compound, case, theory, remark, result
(101) surface of α-cristobalite SiO2 with 4.9 F/nm², "ligand transfer F* + BBr3 → Br* + BFBr2, which hands Br to a top Si atom (originally bonded to 3 O and 1 F), 1.63 nm^2 surface supercell", transition-state theory on ωB97M-V//r2SCAN+rVV10, r2SCAN+rVV10 missed its lab check on barriers, "log10 of the rate per vacant site in s⁻¹ for barrier crossing from the gas phase, 1 Torr and 150 °C -12.4; log10 of the rate per vacant site in s⁻¹ for barrier crossing from the gas phase, 1 Torr and 250 °C -10.0; log10 of the rate per vacant site in s⁻¹ for barrier crossing from the gas phase, 1 Torr and 350 °C -8.3; log10 of the unimolecular rate constant in s⁻¹ at 150 °C, adsorbed state to transition state -4.9; log10 of the unimolecular rate constant in s⁻¹ at 250 °C, adsorbed state to transition state -1.7; log10 of the unimolecular rate constant in s⁻¹ at 350 °C, adsorbed state to transition state 0.5"
"H/Si(001)-(2×1), H-covered everywhere but the reaction site", "reaction SiHCl3(g) → SiHCl2* + Cl* (dissociative adsorption) at neighbouring atoms of two dimers in one row (bare Ge and bare Ge), periodic surface cell, 2.36 nm²", transition-state theory on rev-vdW-DF2//r2SCAN+rVV10, r2SCAN+rVV10 missed its lab check on barriers, "log₁₀ of the rate of crossing the barrier from the gas, per free site, in s⁻¹, at p = 1 Torr and T = 400 °C 2.6; log₁₀ of the rate of crossing the barrier from the gas, per free site, in s⁻¹, at p = 1 Torr and T = 600 °C 2.4; log₁₀ of the rate of crossing the barrier from the gas, per free site, in s⁻¹, at p = 1 Torr and T = 800 °C 2.3; log₁₀ of the rate of crossing the barrier from the gas, per free site, in s⁻¹, at p = 1 Torr and T = 1000 °C 2.2; log10 of the rate coefficient in s⁻¹ for crossing the barrier out of the adsorbed state at 400 °C 10.8; log10 of the rate coefficient in s⁻¹ for crossing the barrier out of the adsorbed state at 600 °C 11.1"
(2×1)-reconstructed Si(100) carrying one H on every dimer atom, "etch step (*O)2(*SiH)SiH + HCl(g) → (*O)2SiHCl + *SiH2 (HCl breaking the Si-Si dimer bond; O inserted in two of its back bonds), 1.18 nm^2 surface supercell", transition-state theory on ωB97M-V//r2SCAN+rVV10 with a CCSD(T) cluster correction, r2SCAN+rVV10 missed its lab check on barriers, "log10 of the rate per vacant site in s⁻¹ for barrier crossing from the gas phase, 1 Torr and 25 °C -20.0; log10 of the rate per vacant site in s⁻¹ for barrier crossing from the gas phase, 1 Torr and 250 °C -10.1; log10 of the rate per vacant site in s⁻¹ for barrier crossing from the gas phase, 1 Torr and 600 °C -4.7; log10 of the unimolecular rate constant in s⁻¹ at 25 °C, adsorbed state to transition state -12.8"
clean InP(110) surface, "reaction AsH3(g) → AsH2* + H* (dissociative adsorption; AsH2 goes to the In atom and H to the P atom) at two bonded surface atoms (bare In and bare P), slab area 1.47 nm² per cell", transition-state theory on r2SCAN+rVV10, this method missed its lab check on barriers, base-10 logarithm of the forward reaction rate (s⁻¹ per vacant site) for the gaseous reactant at 1 Torr and 400 °C -0.4; base-10 logarithm of the forward reaction rate (s⁻¹ per vacant site) for the gaseous reactant at 1 Torr and 550 °C 0.2; base-10 logarithm of the forward reaction rate (s⁻¹ per vacant site) for the gaseous reactant at 1 Torr and 700 °C 0.7; common logarithm of the rate coefficient in s⁻¹ for reaction from the adsorbed state at T = 400 °C 5.0; common logarithm of the rate coefficient in s⁻¹ for reaction from the adsorbed state at T = 550 °C 6.3; common logarithm of the rate coefficient in s⁻¹ for reaction from the adsorbed state at T = 700 °C 7.3